Relaxed structures from a DFT study of Mo on Nb's site at the 1/2⟨111⟩ edge dislocation in Nb (Im-3m)

They can include metastable forms and reference structures, such as a clean host or a free molecule. Learned potentials proposed many of the starting structures, and made any amorphous part.

The defect in the dipole's cell (MoNb413), relaxed in PBEsol with the first 233 atoms held:
414
Lattice="32.6508 0 0 0.5205 27.8185 -2.6723 0 0 8.0168" pbc="T T T"
Nb 3.41 17.716 -1.375
Nb 6.192 17.789 -1.361
Nb 11.954 26.943 -1.353
Nb 9.033 27.004 -1.351
Nb 8.995 17.804 -1.336
Nb 3.279 22.367 -1.34
Nb 6.155 22.422 -1.344
Nb 9.017 22.437 -1.348
Nb 32.827 26.71 -1.335
Nb 3.171 26.859 -1.346
Nb 6.121 26.969 -1.348
Nb 3.302 5.685 -0.053
Nb 6.39 5.885 -0.086
Nb 30.233 0.993 -0.014
Nb 0.581 1.146 -0.026
Nb 15.481 1.141 0.003
Nb 3.584 1.307 -0.032
Nb 12.477 1.31 0.004
Nb 6.557 1.438 -0.029
Nb 9.505 1.443 -0.002
Nb 21.5 5.403 -0.008
Nb 24.36 5.384 -0.013
Nb 27.224 5.407 -0.016
Nb 18.624 5.462 0.002
Nb 30.104 5.469 -0.021
Nb 0.351 5.561 -0.037
Nb 15.724 5.557 0.021
Nb 12.765 5.692 0.037
Nb 29.946 10.129 0.016
Nb 32.67 10.267 0.012
Nb 2.693 10.448 0
Nb 13.425 10.468 -0.014
Nb 5.356 10.669 -0.003
Nb 10.761 10.688 -0.009
Nb 8.059 10.792 -0.005
Nb 2.559 15.285 -0.034
Nb 5.293 15.411 -0.029
Nb 10.831 15.423 0.014
Nb 8.061 15.461 -0.008
Nb 2.405 20.04 -0.023
Nb 5.227 20.105 -0.019
Nb 8.063 20.132 -0.009
Nb 10.899 20.116 -0.001
Nb 2.25 24.59 0.007
Nb 5.172 24.683 -0.001
Nb 8.065 24.728 -0.011
Nb 10.952 24.707 -0.021
Nb 9.659 5.895 0.06
Nb 4.67 8.166 1.25
Nb 7.227 8.385 1.241
Nb 20.5 3.145 1.339
Nb 23.394 3.094 1.328
Nb 26.281 3.11 1.319
Nb 17.57 3.249 1.349
Nb 29.187 3.184 1.31
Nb 32.135 3.3 1.299
Nb 2.482 3.455 1.286
Nb 5.515 3.633 1.29
Nb 8.533 3.694 1.328
Nb 20.587 7.726 1.312
Nb 23.418 7.691 1.316
Nb 26.255 7.699 1.328
Nb 29.085 7.746 1.334
Nb 17.778 7.8 1.318
Nb 31.895 7.833 1.331
Nb 15.009 7.916 1.344
Nb 2.006 7.959 1.305
Nb 1.711 12.812 1.332
Nb 4.395 12.996 1.317
Nb 12.624 12.958 1.338
Nb 7.131 13.103 1.322
Nb 9.905 13.091 1.343
Nb 1.579 17.634 1.296
Nb 4.333 17.747 1.3
Nb 7.125 17.8 1.319
Nb 9.928 17.796 1.343
Nb 1.353 22.313 1.34
Nb 4.239 22.39 1.33
Nb 7.11 22.431 1.327
Nb 9.97 22.432 1.323
Nb 1.178 26.762 1.334
Nb 4.16 26.903 1.324
Nb 12.938 26.906 1.319
Nb 7.095 26.991 1.324
Nb 10.002 26.994 1.32
Nb 14.587 3.4 1.363
Nb 11.556 3.588 1.361
Nb 12.324 8.103 1.392
Nb 9.76 8.363 1.449
Nb 1.583 1.199 2.643
Nb 4.579 1.356 2.639
Nb 7.54 1.46 2.65
Nb 31.067 5.497 2.647
Nb 1.327 5.598 2.631
Nb 4.307 5.744 2.611
Nb 7.445 5.911 2.619
Nb 0.761 15.171 2.644
Nb 3.465 15.334 2.638
Nb 6.213 15.436 2.649
Nb 3.344 20.066 2.65
Nb 11.918 24.685 2.648
Nb 31.23 1.042 2.654
Nb 13.477 1.254 2.675
Nb 10.491 1.409 2.674
Nb 19.585 5.438 2.669
Nb 22.454 5.392 2.662
Nb 25.314 5.388 2.658
Nb 28.182 5.424 2.655
Nb 16.697 5.521 2.687
Nb 13.761 5.641 2.702
Nb 10.708 5.841 2.738
Nb 30.86 10.171 2.688
Nb 0.913 10.322 2.68
Nb 14.311 10.4 2.653
Nb 3.578 10.52 2.668
Nb 11.655 10.622 2.663
Nb 6.257 10.727 2.669
Nb 8.96 10.781 2.669
Nb 11.748 15.392 2.689
Nb 8.987 15.458 2.673
Nb 6.172 20.118 2.656
Nb 9.008 20.131 2.667
Nb 32.925 24.504 2.688
Nb 3.228 24.626 2.676
Nb 6.139 24.705 2.668
Nb 9.026 24.729 2.659
Nb 5.519 8.267 3.889
Nb 21.468 3.121 4.008
Nb 24.356 3.092 3.997
Nb 27.246 3.13 3.988
Nb 18.552 3.208 4.018
Nb 30.165 3.218 3.98
Nb 0.478 3.348 3.967
Nb 15.587 3.345 4.031
Nb 3.492 3.516 3.958
Nb 12.568 3.525 4.036
Nb 6.523 3.672 3.973
Nb 9.539 3.677 4.014
Nb 21.529 7.71 3.985
Nb 24.364 7.689 3.992
Nb 27.2 7.711 4.003
Nb 18.711 7.77 3.987
Nb 30.025 7.771 4.008
Nb 0.172 7.871 3.996
Nb 15.926 7.873 4.006
Nb 2.905 8.016 3.965
Nb 13.208 8.029 4.043
Nb 8.07 8.384 3.988
Nb 32.579 12.689 4.011
Nb 2.602 12.876 4
Nb 5.299 13.046 3.986
Nb 8.057 13.111 4.001
Nb 10.819 13.059 4.019
Nb 2.492 17.678 3.969
Nb 5.261 17.772 3.977
Nb 8.06 17.805 4
Nb 10.86 17.782 4.021
Nb 2.317 22.342 4.008
Nb 5.198 22.408 4.001
Nb 8.063 22.436 3.999
Nb 10.923 22.423 3.994
Nb 31.825 26.657 4.012
Nb 2.176 26.812 4.002
Nb 5.144 26.94 3.997
Nb 13.928 26.86 3.991
Nb 8.065 27.003 3.995
Nb 10.976 26.972 3.992
Nb 10.613 8.295 4.126
Nb 29.24 0.946 5.333
Nb 32.231 1.093 5.322
Nb 14.479 1.197 5.348
Nb 2.585 1.254 5.315
Nb 5.571 1.402 5.312
Nb 11.483 1.362 5.349
Nb 8.523 1.462 5.334
Nb 20.543 5.418 5.339
Nb 23.407 5.386 5.333
Nb 26.268 5.395 5.329
Nb 29.142 5.445 5.326
Nb 32.032 5.528 5.313
Nb 2.31 5.639 5.299
Nb 5.342 5.82 5.266
Nb 15.199 10.337 5.321
Nb 1.804 10.383 5.349
Nb 12.541 10.544 5.335
Nb 4.464 10.599 5.34
Nb 9.86 10.743 5.339
Nb 7.158 10.771 5.339
Nb 1.658 15.23 5.313
Nb 4.376 15.377 5.312
Nb 7.136 15.454 5.328
Nb 1.47 20.009 5.324
Nb 4.285 20.088 5.324
Nb 7.117 20.128 5.332
Nb 9.954 20.126 5.343
Nb 4.203 24.656 5.346
Nb 7.102 24.72 5.337
Nb 9.988 24.722 5.328
Nb 17.661 5.49 5.352
Nb 14.746 5.596 5.37
Nb 11.752 5.76 5.393
Nb 8.58 5.912 5.356
Nb 31.768 10.217 5.36
Nb 9.91 15.445 5.353
Nb 1.266 24.55 5.356
Nb 31.147 3.257 6.648
Nb 1.477 3.4 6.634
Nb 4.504 3.579 6.631
Nb 3.794 8.084 6.621
Nb 6.368 8.347 6.551
Nb 22.432 3.104 6.676
Nb 25.318 3.097 6.667
Nb 19.529 3.174 6.687
Nb 28.215 3.155 6.657
Nb 16.581 3.294 6.699
Nb 13.58 3.459 6.709
Nb 10.547 3.64 6.699
Nb 7.53 3.692 6.659
Nb 19.647 7.746 6.658
Nb 22.473 7.699 6.658
Nb 25.31 7.691 6.669
Nb 28.143 7.726 6.677
Nb 16.848 7.834 6.669
Nb 30.961 7.8 6.679
Nb 1.093 7.912 6.66
Nb 14.101 7.968 6.701
Nb 8.903 8.386 6.742
Nb 0.82 12.751 6.68
Nb 3.497 12.938 6.667
Nb 11.725 13.014 6.689
Nb 6.211 13.083 6.66
Nb 8.982 13.107 6.681
Nb 11.458 8.194 6.768
Nb 25.285 17.047 -1.353
Nb 27.981 17.199 -1.355
Nb 30.641 17.417 -1.363
Nb 0.673 17.587 -1.375
Nb 23.787 21.902 -1.412
Nb 20.658 22.08 -1.406
Nb 17.674 22.238 -1.384
Nb 14.76 22.342 -1.366
Nb 11.879 22.41 -1.353
Nb 23.887 26.357 -1.354
Nb 20.927 26.474 -1.364
Nb 17.929 26.642 -1.363
Nb 14.925 26.809 -1.357
Nb 22.583 17.104 -1.346
Nb 19.909 17.312 -1.345
Nb 17.25 17.51 -1.333
Nb 14.548 17.66 -1.321
Nb 11.789 17.762 -1.32
Nb 27.044 21.969 -1.271
Nb 30.101 22.167 -1.311
Nb 33.038 22.282 -1.326
Nb 26.838 26.403 -1.328
Nb 29.821 26.549 -1.329
Nb 21.86 19.554 -0.098
Nb 19.838 24.316 -0.054
Nb 24.351 0.813 -0.01
Nb 21.439 0.856 -0.005
Nb 27.269 0.869 -0.012
Nb 18.483 0.978 -0.005
Nb 21.573 10.048 -0.037
Nb 24.37 10.018 -0.018
Nb 27.171 10.043 0.006
Nb 18.806 10.139 -0.04
Nb 16.092 10.28 -0.029
Nb 24.377 14.719 -0.016
Nb 21.623 14.784 -0.03
Nb 27.139 14.764 -0.001
Nb 29.841 14.924 -0.013
Nb 18.926 14.952 -0.016
Nb 16.256 15.138 0.002
Nb 32.517 15.11 -0.026
Nb 13.567 15.307 0.015
Nb 24.4 19.454 -0.032
Nb 19.247 19.819 -0.048
Nb 29.542 19.784 0.024
Nb 32.264 19.936 -0.01
Nb 16.512 19.964 -0.016
Nb 13.72 20.061 -0.003
Nb 22.869 24.147 -0.038
Nb 25.881 24.136 0.004
Nb 28.91 24.283 0.027
Nb 16.824 24.493 -0.046
Nb 31.93 24.456 0.02
Nb 13.864 24.626 -0.032
Nb 26.944 19.522 0.108
Nb 21.695 21.992 1.245
Nb 20.691 12.446 1.296
Nb 23.448 12.372 1.31
Nb 26.221 12.382 1.334
Nb 28.974 12.472 1.347
Nb 17.977 12.591 1.304
Nb 31.683 12.629 1.341
Nb 15.3 12.771 1.32
Nb 23.478 17.083 1.33
Nb 26.182 17.085 1.317
Nb 20.789 17.226 1.324
Nb 28.868 17.279 1.319
Nb 18.137 17.452 1.337
Nb 31.532 17.479 1.305
Nb 15.454 17.614 1.348
Nb 24.937 21.908 1.347
Nb 18.653 22.192 1.283
Nb 15.722 22.311 1.299
Nb 12.836 22.392 1.316
Nb 21.92 26.421 1.309
Nb 24.871 26.353 1.329
Nb 27.829 26.449 1.346
Nb 18.932 26.584 1.311
Nb 30.823 26.604 1.342
Nb 15.925 26.755 1.313
Nb 12.712 17.734 1.353
Nb 28.096 22.052 1.38
Nb 31.087 22.21 1.355
Mo 22.695 19.435 2.538
Nb 22.503 10.032 2.64
Nb 19.724 10.102 2.631
Nb 16.989 10.228 2.638
Nb 22.532 14.745 2.643
Nb 20.17 19.748 2.607
Nb 17.433 19.925 2.644
Nb 23.873 24.121 2.649
Nb 20.855 24.243 2.619
Nb 17.824 24.437 2.622
Nb 14.844 24.587 2.636
Nb 22.414 0.833 2.667
Nb 25.32 0.822 2.662
Nb 19.475 0.929 2.667
Nb 28.251 0.903 2.661
Nb 16.485 1.084 2.673
Nb 25.304 10.021 2.663
Nb 28.1 10.065 2.683
Nb 25.3 14.721 2.66
Nb 28.045 14.811 2.669
Nb 19.82 14.889 2.651
Nb 30.733 14.988 2.654
Nb 17.148 15.078 2.669
Nb 14.468 15.255 2.684
Nb 25.192 19.444 2.719
Nb 27.779 19.626 2.748
Nb 30.43 19.845 2.683
Nb 0.535 19.975 2.656
Nb 14.654 20.035 2.668
Nb 11.842 20.102 2.672
Nb 26.89 24.171 2.691
Nb 29.923 24.347 2.7
Nb 22.731 21.884 3.867
Nb 19.648 22.145 3.945
Nb 21.606 12.412 3.972
Nb 24.372 12.364 3.99
Nb 27.143 12.401 4.012
Nb 18.877 12.538 3.972
Nb 29.882 12.519 4.018
Nb 16.191 12.71 3.987
Nb 13.519 12.898 4.004
Nb 24.385 17.032 3.989
Nb 27.087 17.136 3.985
Nb 21.684 17.168 3.987
Nb 19.025 17.385 4.002
Nb 29.753 17.351 3.986
Nb 32.425 17.536 3.973
Nb 16.355 17.566 4.015
Nb 13.633 17.7 4.025
Nb 29.111 22.119 4.042
Nb 32.066 22.248 4.024
Nb 16.692 22.275 3.963
Nb 13.797 22.369 3.984
Nb 22.905 26.379 3.985
Nb 25.852 26.368 4.012
Nb 19.934 26.526 3.982
Nb 28.822 26.497 4.018
Nb 16.928 26.698 3.983
Nb 26.021 21.919 4.064
Nb 23.545 19.421 5.222
Nb 21 19.661 5.246
Nb 23.384 0.816 5.337
Nb 26.293 0.842 5.333
Nb 20.461 0.887 5.34
Nb 17.486 1.028 5.343
Nb 23.436 10.021 5.318
Nb 26.239 10.028 5.343
Nb 20.646 10.071 5.304
Nb 17.894 10.181 5.307
Nb 23.453 14.723 5.323
Nb 26.225 14.732 5.341
Nb 20.72 14.834 5.319
Nb 28.946 14.864 5.337
Nb 18.039 15.015 5.337
Nb 31.625 15.05 5.322
Nb 18.346 19.876 5.3
Nb 31.343 19.894 5.345
Nb 15.585 20.002 5.335
Nb 12.782 20.084 5.343
Nb 24.873 24.118 5.333
Nb 21.863 24.184 5.294
Nb 18.83 24.38 5.291
Nb 15.833 24.542 5.304
Nb 12.889 24.659 5.316
Nb 29.025 10.094 5.359
Nb 15.364 15.198 5.351
Nb 12.66 15.354 5.362
Nb 26.085 19.458 5.44
Nb 28.651 19.713 5.386
Nb 27.898 24.221 5.371
Nb 30.93 24.404 5.371
Nb 22.525 12.39 6.649
Nb 19.78 12.487 6.641
Nb 25.299 12.366 6.671
Nb 28.061 12.432 6.689
Nb 17.082 12.649 6.654
Nb 30.785 12.571 6.689
Nb 14.41 12.833 6.669

The defect in the dipole's cell (MoNb413), relaxed in PBEsol with the first 233 atoms held:
414
Lattice="32.6508 0 0 0.5205 27.8185 -2.6723 0 0 8.0168" pbc="T T T"
Nb 3.41 17.716 -1.375
Nb 6.192 17.789 -1.361
Nb 11.879 22.409 -1.353
Nb 14.924 26.809 -1.356
Nb 11.954 26.943 -1.353
Nb 9.033 27.004 -1.351
Nb 8.995 17.804 -1.336
Nb 11.789 17.762 -1.32
Nb 3.279 22.367 -1.34
Nb 6.155 22.422 -1.344
Nb 9.017 22.437 -1.348
Nb 32.827 26.71 -1.335
Nb 3.171 26.859 -1.346
Nb 6.121 26.969 -1.348
Nb 3.302 5.685 -0.053
Nb 6.39 5.885 -0.086
Nb 30.233 0.993 -0.014
Nb 0.581 1.146 -0.026
Nb 15.481 1.141 0.003
Nb 3.584 1.307 -0.032
Nb 12.477 1.31 0.004
Nb 6.557 1.438 -0.029
Nb 9.505 1.443 -0.002
Nb 21.5 5.403 -0.008
Nb 24.36 5.384 -0.013
Nb 27.224 5.407 -0.016
Nb 18.624 5.462 0.002
Nb 30.104 5.469 -0.021
Nb 0.351 5.561 -0.037
Nb 15.724 5.557 0.021
Nb 12.765 5.692 0.037
Nb 16.091 10.279 -0.03
Nb 32.67 10.267 0.012
Nb 2.693 10.448 0
Nb 13.425 10.468 -0.014
Nb 5.356 10.669 -0.003
Nb 10.761 10.688 -0.009
Nb 8.059 10.792 -0.005
Nb 2.559 15.285 -0.034
Nb 5.293 15.411 -0.029
Nb 10.831 15.423 0.014
Nb 8.061 15.461 -0.008
Nb 2.405 20.04 -0.023
Nb 5.227 20.105 -0.019
Nb 8.063 20.132 -0.009
Nb 10.899 20.116 -0.001
Nb 2.25 24.59 0.007
Nb 5.172 24.683 -0.001
Nb 8.065 24.728 -0.011
Nb 10.952 24.707 -0.021
Nb 9.659 5.895 0.06
Nb 4.67 8.166 1.25
Nb 7.227 8.385 1.241
Nb 20.5 3.145 1.339
Nb 23.394 3.094 1.328
Nb 26.281 3.11 1.319
Nb 17.57 3.249 1.349
Nb 29.187 3.184 1.31
Nb 32.135 3.3 1.299
Nb 2.482 3.455 1.286
Nb 5.515 3.633 1.29
Nb 8.533 3.694 1.328
Nb 20.587 7.726 1.312
Nb 23.418 7.691 1.316
Nb 26.255 7.699 1.328
Nb 29.085 7.746 1.334
Nb 17.778 7.8 1.318
Nb 31.895 7.833 1.331
Nb 15.009 7.916 1.344
Nb 2.006 7.959 1.305
Nb 1.711 12.812 1.332
Nb 4.395 12.996 1.317
Nb 12.624 12.958 1.338
Nb 7.131 13.103 1.322
Nb 9.905 13.091 1.343
Nb 4.333 17.747 1.3
Nb 7.125 17.8 1.319
Nb 9.928 17.796 1.343
Nb 4.239 22.39 1.33
Nb 7.11 22.431 1.327
Nb 9.97 22.432 1.323
Nb 1.178 26.762 1.334
Nb 4.16 26.903 1.324
Nb 12.938 26.906 1.319
Nb 7.095 26.991 1.324
Nb 10.002 26.994 1.32
Nb 14.587 3.4 1.363
Nb 11.556 3.588 1.361
Nb 12.324 8.103 1.392
Nb 9.76 8.363 1.449
Nb 1.583 1.199 2.643
Nb 4.579 1.356 2.639
Nb 7.54 1.46 2.65
Nb 31.067 5.497 2.647
Nb 1.327 5.598 2.631
Nb 4.307 5.744 2.611
Nb 7.445 5.911 2.619
Nb 3.465 15.334 2.638
Nb 6.213 15.436 2.649
Nb 3.344 20.066 2.65
Nb 11.918 24.685 2.648
Nb 31.23 1.042 2.654
Nb 16.484 1.085 2.673
Nb 13.477 1.254 2.675
Nb 10.491 1.409 2.674
Nb 19.585 5.438 2.669
Nb 22.454 5.392 2.662
Nb 25.314 5.388 2.658
Nb 28.182 5.424 2.655
Nb 16.697 5.521 2.687
Nb 13.761 5.641 2.702
Nb 10.708 5.841 2.738
Nb 30.86 10.171 2.688
Nb 0.913 10.322 2.68
Nb 14.311 10.4 2.653
Nb 3.578 10.52 2.668
Nb 11.655 10.622 2.663
Nb 6.257 10.727 2.669
Nb 8.96 10.781 2.669
Nb 11.748 15.392 2.689
Nb 8.987 15.458 2.673
Nb 6.172 20.118 2.656
Nb 9.008 20.131 2.667
Nb 11.842 20.102 2.672
Nb 3.228 24.626 2.676
Nb 6.139 24.705 2.668
Nb 9.026 24.729 2.659
Nb 5.519 8.267 3.889
Nb 21.468 3.121 4.008
Nb 24.356 3.092 3.997
Nb 27.246 3.13 3.988
Nb 18.552 3.208 4.018
Nb 30.165 3.218 3.98
Nb 0.478 3.348 3.967
Nb 15.587 3.345 4.031
Nb 3.492 3.516 3.958
Nb 12.568 3.525 4.036
Nb 6.523 3.672 3.973
Nb 9.539 3.677 4.014
Nb 21.529 7.71 3.985
Nb 24.364 7.689 3.992
Nb 27.2 7.711 4.003
Nb 18.711 7.77 3.987
Nb 30.025 7.771 4.008
Nb 0.172 7.871 3.996
Nb 15.926 7.873 4.006
Nb 2.905 8.016 3.965
Nb 13.208 8.029 4.043
Nb 8.07 8.384 3.988
Nb 2.602 12.876 4
Nb 13.518 12.897 4.004
Nb 5.299 13.046 3.986
Nb 8.057 13.111 4.001
Nb 10.819 13.059 4.019
Nb 2.492 17.678 3.969
Nb 5.261 17.772 3.977
Nb 8.06 17.805 4
Nb 10.86 17.782 4.021
Nb 2.317 22.342 4.008
Nb 5.198 22.408 4.001
Nb 8.063 22.436 3.999
Nb 10.923 22.423 3.994
Nb 2.176 26.812 4.002
Nb 5.144 26.94 3.997
Nb 13.928 26.86 3.991
Nb 8.065 27.003 3.995
Nb 10.976 26.972 3.992
Nb 10.613 8.295 4.126
Nb 32.231 1.093 5.322
Nb 14.479 1.197 5.348
Nb 2.585 1.254 5.315
Nb 5.571 1.402 5.312
Nb 11.483 1.362 5.349
Nb 8.523 1.462 5.334
Nb 20.543 5.418 5.339
Nb 23.407 5.386 5.333
Nb 26.268 5.395 5.329
Nb 29.142 5.445 5.326
Nb 32.032 5.528 5.313
Nb 2.31 5.639 5.299
Nb 5.342 5.82 5.266
Nb 15.199 10.337 5.321
Nb 1.804 10.383 5.349
Nb 12.541 10.544 5.335
Nb 4.464 10.599 5.34
Nb 9.86 10.743 5.339
Nb 7.158 10.771 5.339
Nb 1.658 15.23 5.313
Nb 4.376 15.377 5.312
Nb 7.136 15.454 5.328
Nb 4.285 20.088 5.324
Nb 7.117 20.128 5.332
Nb 9.954 20.126 5.343
Nb 4.203 24.656 5.346
Nb 7.102 24.72 5.337
Nb 9.988 24.722 5.328
Nb 12.888 24.658 5.317
Nb 17.661 5.49 5.352
Nb 14.746 5.596 5.37
Nb 11.752 5.76 5.393
Nb 8.58 5.912 5.356
Nb 31.768 10.217 5.36
Nb 9.91 15.445 5.353
Nb 12.66 15.353 5.362
Nb 1.266 24.55 5.356
Nb 31.147 3.257 6.648
Nb 1.477 3.4 6.634
Nb 4.504 3.579 6.631
Nb 3.794 8.084 6.621
Nb 6.368 8.347 6.551
Nb 22.432 3.104 6.676
Nb 25.318 3.097 6.667
Nb 19.529 3.174 6.687
Nb 28.215 3.155 6.657
Nb 16.581 3.294 6.699
Nb 13.58 3.459 6.709
Nb 10.547 3.64 6.699
Nb 7.53 3.692 6.659
Nb 19.647 7.746 6.658
Nb 22.473 7.699 6.658
Nb 25.31 7.691 6.669
Nb 28.143 7.726 6.677
Nb 16.848 7.834 6.669
Nb 30.961 7.8 6.679
Nb 1.093 7.912 6.66
Nb 14.101 7.968 6.701
Nb 8.903 8.386 6.742
Nb 0.82 12.751 6.68
Nb 3.497 12.938 6.667
Nb 11.725 13.014 6.689
Nb 6.211 13.083 6.66
Nb 8.982 13.107 6.681
Nb 11.458 8.194 6.768
Nb 25.289 17.038 -1.355
Nb 22.586 17.109 -1.355
Nb 27.982 17.2 -1.361
Nb 30.641 17.417 -1.365
Nb 0.674 17.587 -1.375
Nb 23.755 21.851 -1.446
Nb 20.64 22.093 -1.399
Nb 17.666 22.236 -1.383
Nb 14.759 22.342 -1.364
Nb 23.887 26.354 -1.354
Nb 20.929 26.475 -1.362
Nb 17.928 26.644 -1.362
Nb 19.913 17.318 -1.343
Nb 17.251 17.512 -1.332
Nb 14.548 17.659 -1.32
Nb 27.056 21.969 -1.285
Nb 30.105 22.166 -1.312
Nb 33.039 22.283 -1.327
Nb 26.835 26.398 -1.331
Nb 29.819 26.547 -1.33
Nb 21.857 19.571 -0.121
Nb 24.353 0.813 -0.009
Nb 21.441 0.856 -0.005
Nb 27.269 0.868 -0.012
Nb 18.483 0.978 -0.004
Nb 21.573 10.047 -0.038
Nb 24.37 10.017 -0.018
Nb 27.171 10.042 0.006
Nb 18.806 10.139 -0.04
Nb 29.945 10.129 0.016
Nb 24.378 14.711 -0.013
Nb 21.624 14.785 -0.029
Nb 27.14 14.762 0
Nb 29.842 14.924 -0.013
Nb 18.93 14.953 -0.012
Nb 16.259 15.138 0.003
Nb 32.517 15.111 -0.026
Nb 13.567 15.307 0.016
Nb 24.396 19.411 -0.046
Nb 19.246 19.821 -0.049
Nb 29.539 19.783 0.019
Nb 32.263 19.937 -0.011
Nb 16.512 19.963 -0.014
Nb 13.72 20.061 -0.001
Nb 22.866 24.14 -0.04
Nb 25.876 24.131 -0.004
Nb 19.836 24.319 -0.05
Nb 28.909 24.279 0.025
Nb 16.823 24.493 -0.044
Nb 31.93 24.456 0.02
Nb 13.863 24.626 -0.031
Nb 26.939 19.523 0.09
Nb 20.689 12.444 1.297
Nb 23.448 12.372 1.312
Nb 26.223 12.378 1.335
Nb 28.975 12.471 1.346
Nb 17.977 12.591 1.305
Nb 31.683 12.629 1.341
Nb 15.3 12.771 1.319
Nb 23.484 17.055 1.325
Nb 26.187 17.084 1.316
Nb 20.795 17.239 1.329
Nb 28.869 17.275 1.315
Nb 18.141 17.45 1.338
Nb 31.532 17.478 1.304
Nb 1.579 17.634 1.296
Nb 24.905 21.902 1.315
Nb 21.683 22.008 1.26
Nb 18.652 22.195 1.29
Nb 1.353 22.314 1.34
Nb 15.723 22.31 1.303
Nb 12.837 22.391 1.317
Nb 21.92 26.425 1.309
Nb 24.869 26.352 1.326
Nb 27.828 26.446 1.344
Nb 18.93 26.586 1.31
Nb 30.822 26.603 1.341
Nb 15.923 26.756 1.313
Nb 15.457 17.614 1.35
Nb 12.714 17.734 1.354
Nb 28.087 22.046 1.374
Nb 31.087 22.209 1.353
Nb 22.503 10.031 2.64
Nb 19.723 10.101 2.632
Nb 16.989 10.229 2.638
Nb 22.534 14.745 2.643
Nb 0.76 15.171 2.643
Nb 22.71 19.469 2.567
Nb 20.139 19.754 2.615
Nb 23.874 24.123 2.646
Nb 20.847 24.252 2.624
Nb 17.818 24.44 2.624
Nb 14.842 24.588 2.637
Nb 22.414 0.832 2.666
Nb 25.321 0.82 2.661
Nb 19.475 0.93 2.666
Nb 28.25 0.903 2.66
Nb 25.305 10.02 2.663
Nb 28.1 10.065 2.683
Nb 25.302 14.722 2.665
Nb 28.045 14.81 2.669
Nb 19.82 14.892 2.653
Nb 30.733 14.988 2.654
Nb 17.148 15.076 2.671
Nb 14.469 15.255 2.685
Nb 25.235 19.452 2.718
Nb 27.793 19.62 2.745
Nb 30.438 19.844 2.68
Nb 17.433 19.923 2.652
Nb 0.538 19.975 2.654
Nb 14.654 20.033 2.669
Nb 26.886 24.168 2.684
Nb 29.92 24.344 2.697
Nb 32.924 24.505 2.687
Nb 22.753 21.919 3.917
Nb 21.606 12.412 3.971
Nb 24.373 12.364 3.991
Nb 27.142 12.404 4.012
Nb 18.876 12.537 3.973
Nb 29.882 12.519 4.019
Nb 16.191 12.71 3.988
Nb 32.578 12.69 4.011
Nb 24.379 17.056 4.003
Nb 27.084 17.141 3.985
Nb 21.678 17.155 4.002
Nb 19.027 17.39 4.009
Nb 29.754 17.353 3.985
Nb 32.426 17.536 3.972
Nb 16.357 17.565 4.019
Nb 13.632 17.699 4.026
Nb 26.025 21.933 4.047
Nb 19.641 22.145 3.955
Nb 29.107 22.115 4.039
Nb 32.065 22.248 4.022
Nb 16.688 22.276 3.967
Nb 13.795 22.369 3.985
Nb 22.908 26.383 3.983
Nb 25.853 26.37 4.008
Nb 19.933 26.528 3.982
Nb 28.822 26.496 4.016
Nb 16.927 26.699 3.984
Nb 31.824 26.657 4.012
Mo 23.559 19.375 5.25
Nb 23.385 0.818 5.337
Nb 26.293 0.841 5.333
Nb 20.46 0.888 5.339
Nb 29.238 0.945 5.332
Nb 17.485 1.03 5.343
Nb 23.436 10.022 5.318
Nb 26.239 10.029 5.343
Nb 20.646 10.071 5.305
Nb 17.893 10.181 5.307
Nb 23.452 14.722 5.322
Nb 26.224 14.735 5.34
Nb 20.718 14.832 5.32
Nb 28.945 14.866 5.336
Nb 18.039 15.018 5.339
Nb 31.624 15.05 5.322
Nb 21.06 19.678 5.265
Nb 18.351 19.879 5.309
Nb 31.341 19.895 5.343
Nb 1.468 20.01 5.323
Nb 15.587 20.002 5.338
Nb 12.784 20.083 5.344
Nb 24.872 24.114 5.332
Nb 21.862 24.187 5.296
Nb 18.825 24.382 5.292
Nb 15.829 24.543 5.306
Nb 29.025 10.094 5.359
Nb 15.365 15.199 5.352
Nb 26.049 19.47 5.428
Nb 28.65 19.713 5.386
Nb 27.896 24.219 5.367
Nb 30.929 24.403 5.368
Nb 22.525 12.387 6.65
Nb 19.782 12.49 6.643
Nb 25.297 12.366 6.672
Nb 28.061 12.432 6.688
Nb 17.083 12.65 6.654
Nb 30.785 12.572 6.689
Nb 14.41 12.834 6.67
